Calculations on I4/mcm Ta2B(101) on R-3m Bi2Se3(0001) with r2SCAN+rVV10 with HSE06 band edges (remark: this method failed a lab check: a barrier's change between two metals on one substrate) yield an EF − Ev at the interface of 0.636 eV.
With r2SCAN+rVV10 with HSE06 band edges, we obtain for P21/c SrNb2O6(010)/I-42d CuGaS2(110) a valence band lineup (SrNb2O6 measured from CuGaS2) of -2.87 eV and a conduction band lineup (SrNb2O6 measured from CuGaS2) of -0.546 eV.
With r2SCAN+rVV10, we obtain for Pnma TiSi(001) on a Fm-3m Co(111) substrate, coincidence cell 3 a work of separation of 3.50 J/m^2, a shortest interatomic distance across the interface of 2.25 Å and a contact potential difference (CPD) of -1.21 eV.
Calculations on Fm-3m Cu(100) on an I4/mmm BaO2(001) substrate with r2SCAN+rVV10 (remark: this method failed a lab check: work of separation) yield a work of separation of 1.73 J/m^2.
With r2SCAN+rVV10, we obtain for Pnma Ni2Si(001) on a Cmc21 Mg2PN3(100) substrate a shortest interatomic distance across the interface of 1.86 Å and an interface dipole Δ of 2.26 eV.
Calculations on Fm-3m PbS(100)/Fm-3m CaS(100) with r2SCAN+rVV10 with HSE06 band edges yield a valence band lineup (PbS measured from CaS) of 1.55 eV and a conduction band lineup (PbS measured from CaS) of -1.40 eV.
Calculations on Nb on BP(001) with r2SCAN with HSE06 band edges (remark: this method failed a lab check: a barrier's change between two contacts on one III–V crystal; this method failed a lab check: a barrier's change between two nitrides or other such compounds on Si or Ge) yield an Ec − EF at the interface of 0.733 eV and an EF − Ev at the interface of 1.21 eV.
With r2SCAN+rVV10, we obtain for P-3m1 Sb2Te(0001) on a P63/mmc WSe2(0001) substrate a shortest interatomic distance across the interface of 3.58 Å and an interface dipole Δ of 0.153 eV.
With r2SCAN+rVV10, we obtain for Fm-3m Ag(111) on Pm-3m ScRh3(111) a work of separation of 2.98 J/m^2, a shortest interatomic distance across the interface of 2.81 Å and a contact potential difference (CPD) of 0.389 eV.
With r2SCAN+rVV10, we obtain for R3m MoS2(0001) on P41212 SiO2(101) a work of separation of 0.418 J/m^2, a shortest interatomic distance across the interface of 1.61 Å and an interface dipole Δ of -1.88 eV.
Calculations on Fm-3m KF(100)/R-3c Al2O3(11-23) with r2SCAN+rVV10 with HSE06 band edges yield a valence band lineup (KF measured from Al2O3) of -1.87 eV and a conduction band lineup (KF measured from Al2O3) of -1.67 eV.
With r2SCAN+rVV10, we obtain for Au(111) deposited on Nb2C(0001) a work of separation of 4.11 J/m^2, a work of adhesion (limited to the metal's work of cohesion) of 2.45 J/m^2, a wetting angle θ of 0 deg and an interfacial separation of 2.27 Å.
Calculations on Fm-3m NdN(100) on a P63/mmc MoTe2(0001) substrate with r2SCAN+rVV10 yield a work of separation of 0.536 J/m^2, a shortest interatomic distance across the interface of 3.38 Å and an interface dipole Δ of -0.877 eV.
With r2SCAN+rVV10, we obtain for Fm-3m AgCl(110) on a R-3m SrUO4(11-20) substrate, coincidence cell 2 a work of separation of 0.964 J/m^2, a shortest interatomic distance across the interface of 2.22 Å and an interface dipole Δ of 3.20 eV.
Calculations on MnAl3 (I4/mmm) with r2SCAN meta-GGA yield an atomic volume of 14.4 Å3/atom.
Calculations on GaSb/InP on InAs0.1875P0.8125(001) with HSE06+SOC yield a conduction band lineup (InP measured from GaSb) of -0.553 eV, a valence band lineup (GaSb measured from InP) of 1.19 eV, a theoretical band gap of GaSb of 0.683 eV and a theoretical band gap of InP of 1.32 eV.
Calculations on P6/mmm YGa2(0001) on P63mc CdSe(0001)B, fit 3 with r2SCAN+rVV10 (remark: this method failed a lab check: work of separation) yield a work of separation of 2.39 J/m^2.
Calculations on Pm-3m BaSnO3(110) on a F-43m BP(110) substrate with r2SCAN+rVV10 yield a work of separation of 2.32 J/m^2, a shortest interatomic distance across the interface of 1.44 Å and an interface dipole Δ of -1.46 eV.
With r2SCAN+rVV10 with HSE06 band edges, we obtain for R-3m RbLaS2(10-14)/I-42d CuPN2(101) a valence band lineup (RbLaS2 measured from CuPN2) of 0.0906 eV and a conduction band lineup (RbLaS2 measured from CuPN2) of 0.230 eV.
Calculations on I-42d CuInS2(110)/I-42d CuGaSe2(110) with r2SCAN+rVV10 with HSE06 band edges yield a valence band lineup (CuInS2 measured from CuGaSe2) of -0.257 eV and a conduction band lineup (CuInS2 measured from CuGaSe2) of -0.433 eV.
Calculations on P6/mmm LaGa2(10-12) on a Fm-3m ThO2(110) substrate, coincidence cell 2 with r2SCAN+rVV10 (remark: this method failed a lab check: work of separation) yield a work of separation of 1.26 J/m^2.
With r2SCAN+rVV10, we obtain for Fm-3m Cu(111) on a C2/m CuNbO3(021) substrate a shortest interatomic distance across the interface of 1.98 Å and an interface dipole Δ of 0.0880 eV.
Calculations on a R-3m Y2C(10-14) contact on Pmc21 AlInN2(110) [wurtzite (10-10)] with r2SCAN+rVV10 with HSE06 band edges (remark: this method failed a lab check: a barrier's change between two metals on one substrate) yield an Ec − EF at the interface of -0.00770 eV and an EF − Ev at the interface of 2.52 eV.
With r2SCAN+rVV10 with HSE06 band edges, we obtain for P4/nmm PrOI(001)/F-43m GaAs(100) (remark: 4f levels left out) a valence band lineup (PrOI measured from GaAs) of -2.22 eV and a conduction band lineup (PrOI measured from GaAs) of 0.794 eV.